Computed values

| formula | space group | case | theory | theoretical energy band gap [eV] |
|---|---|---|---|---|
| InGaAl₂Sb₄ | P-4m2, No. 115 | - | HSE06@PBE | 0.9 |
| Co2Cu3 | R-3m | - | DFT (LDA) | 0.0 |
| BaZrO₂ | R3m, No. 160 | [0001] axis strained by -3%, remaining dimensions unchanged | DFT-PBEsol | 0.0 |
| GeSi₂N₄ | Pm, No. 6 | +1.2% (001) biaxial strain | DFT-PBEsol | 3.5 |